crystal; case; functional; unit cell dimension a [Å]; c lattice constant [Å]; ⟨d⟩ from the doped site to its 12 NNs [Å]; volume change per atom [%]
211 MAX phase AlTi2C; Pb_{Al} center, 12.5% Pb substitution; r2SCAN meta-GGA; 3.072; 13.74; 3.006; 1.325